pristine Al(100) after an uptake of 0.8 Cl atoms nm⁻², recoil ejection of Cl from the surface, outermost surface Cl, 2-fold coordinated to Al, one run after a 3.972 eV kick straight out along the normal, lateral cell area 1.27 nm², 0 K by r2SCAN molecular dynamics (remark: the fragment may still share charge with the slab where its flight was stopped) => force pulling the Cl back (at 12.98 fs) 1.54 eV/Å, force pulling the Cl back (at 23.96 fs) 1.50 eV/Å, force pulling the Cl back (at 39.03 fs) 1.17 eV/Å, force pulling the Cl back (at 53.56 fs) 0.91 eV/Å, force pulling the Cl back (at 73.72 fs) 0.59 eV/Å, force pulling the Cl back (at 96.52 fs) 0.30 eV/Å
(101)-oriented alpha-cristobalite SiO2 with 4.9 Q3 Si-OH surface sites per nm², band of the Si-O stretch of OH bonded to Si (mixed with the bend of OH bonded to Si; motion of the slab's own bonds; one mode per cell) at the reacting site before the step Hf-O-H* + Hf(NMe2)4 → Hf-O-Hf(NMe2)3* + HNMe2 (earlier: HfCl4 binds at O-H and loses Cl as HCl, then H2O replaces the grafted group's Cl with OH, releasing HCl (three times)), computational cell 1.6 nm² in area by rev-vdW-DF2 => mean length of the stretching bonds 1.628 Å
NiSi in Pnma, Zr randomly substituted for Si, Si-site fraction 12%, overall site fraction 6.2/100 by DFT-PBEsol (remark: many defects may have changed form on relaxing; a cell changed shape, which a film might not allow) => typical distance from Zr to the nearest Zr 3.23 Å, typical distance from Zr to the nearest Si 2.82 Å, typical distance from Zr to the nearest Ni 2.52 Å, typical distance from Si to the nearest Si 2.65 Å, typical distance from Si to the nearest Ni 2.26 Å, typical distance from Ni to the nearest Ni 2.54 Å
V on Pd's site in amorphous Pd80Si20, mean over sites by RPBE on r2SCAN geometries (remark: not checked against measurements; a learned potential made the glass; some hops differ from the host atom's; sites were chosen for an easy hop of the host's atom) => binding energy to a neighbouring Pd vacancy (positive if they attract) -0.14 eV
amorphous In-Ga mixed oxide with a molar In-to-Ga ratio of 1:5, O atom (bonded to 2 In and 1 Ga; to 1 In and 2 Ga without the defect; 2.80 Å from the defect) at an O vacancy holding one H (charge +1; as H on metal; the missing O was bonded to 1 In and 2 Ga; nearest metals Ga at 1.6 Å, In at 2.3 Å, Ga at 2.7 Å, Ga at 2.9 Å and Ga at 3.2 Å) by LAK on r2SCAN geometries (remark: such values missed their lab check; a learned potential made the glass; includes a lasting rearrangement of the glass) => quadrupole coupling C_Q of ¹⁷O 4.38 MHz
cation-anion co-doped bulk Al0.67Sc0.33N in the graphite-like hexagonal phase (sheets held planar, Hf replacing 2.08% of cations and C replacing 2.08% of anions), cell and ions relaxed to zero stress, single Al31Sc16HfCN47 SQS cell by DFT (LDA) (remark: not checked against measurements) => lattice constant a 3.419 Å, lattice constant c 4.249 Å
silicon replacing Hf at the (-111) twin boundary in monoclinic HfO2, most stable site, charge 0, one solute atom per 1.32 nm² by DFT-r2SCAN => shortest Si-O distance from the solute 1.63 Å, Bader charge of the Si solute 3.30 e, Voronoi volume of the Si solute 7.6 Å³
Ge(100)(2×1) with 0.5 ML OH and 0.5 ML H paired on each dimer, with OH confined to one side of the row, N atom (in C9H17N2Zr; bonded to 2 C and Zr; accepting an H bond from O; one of 2 alike) of the adsorbed product of the step O-H* + ZrCp(NMe2)3 → O-Zr(C5H5)(NMe2)2* + HNMe2, adsorbate coverage of 0.78 per nm² by PBEsol ΔSCF on r2SCAN+rVV10 geometries (remark: its lab check passed, but had no case like this; the product may have lower forms) => core-level N 1s binding energy (from the vacuum level of the adsorbate-free surface, calibrated to one measured line) 402.51 eV
amorphous Ga-Zn oxide (Ga:Zn = 2:1), Zn atom (neighbours O at 1.87, 1.94, 2.00 and 2.04 Å; nearest metal Ga at 3.04 Å), defect-free, quenched sample 6 by LAK ΔSCF on r2SCAN geometries (remark: not checked against measurements; a learned potential made the glass) => core-level Zn 2p binding-energy shift (relative to its element's mean in the defect-free film) -0.21 eV
amorphous indium gallium zinc oxide with an atomic ratio of In:Ga:Zn = 10:1:1, O atom (bonded to 3 In and 1 Ga; 3.76 Å from the defect) at an O vacancy holding two H (charge 0; as two H on metals; the missing O was bonded to 2 Ga and 1 Zn; nearest metals Ga at 1.6 Å, Ga at 2.1 Å, Zn at 2.1 Å, Ga at 3.2 Å and In at 3.5 Å) by DFT-r2SCAN (remark: not checked against measurements; a learned potential made the glass; includes a lasting rearrangement of the glass; with the core hole its sign may differ) => initial-state O 1s binding-energy shift (relative to its element's mean in the defect-free film) 0.08 eV, initial-state O 1s binding-energy shift (relative to the same atom without the defect) -0.05 eV
amorphous phase of GeSe2, reaction Ge-Se + H2O → Ge-OH + H-Se of one molecule with one Ge-Se bond, one bond chosen as representative, 2.39 Å long, coordination 4 Se at the attacked Ge and 2 Ge at the leaving Se, angle at that Se 78° by rev-vdW-DF2 on r2SCAN+rVV10 geometries (remark: the same calculation in r2SCAN+rVV10 missed its lab check on reaction energies; a learned potential made the glass) => reaction energy (from the free gas and the empty glass, negative if favourable) 0.39 eV
MgO (bulk) in Fm-3m, etch reaction MgO(s) + 2 HCl(g) + NMe3(g) → MgCl2(NMe3)(g) + H2O(g) by rev-vdW-DF2//r2SCAN+rVV10 (remark: only r2SCAN+rVV10 has a lab check's verdict) => overall reaction energy per atom removed 0.02 eV